Calculated properties

[HSE06 hybrid DFT] In dangling bond (backed by two P and one O) with Si in place of the In near the interface of Al2O3 on In-terminated InP(001), 0.4 Å into the InP from interface 1, its upper cation-terminated (001) face against Al2O3 (remark: one site in one model; one charge is only metastable; a nearby site is lower; a lower state of another sort isn't counted; this method missed its lab check): transition level above valence band of InP (0/-1) = 2.92 eV
[r2SCAN meta-GGA] interstitial H near the interface of HfO2 on In-terminated InP(001), 0.5 Å into the amorphous HfO2 from interface 2, the lower cation-terminated (001) face of InP against HfO2, bonded to 1 H at charge +1, bonded to 1 Hf + 1 In at charge -1 (remark: one site in one model; one charge is only metastable; the defect moves or rebonds away from this site; a charge may be bound only by the small cell; the same calculation in HSE06 missed its lab check): transition level above valence band of InP (+1/0) = 1.55 eV, transition level above valence band of InP (0/-1) = 1.48 eV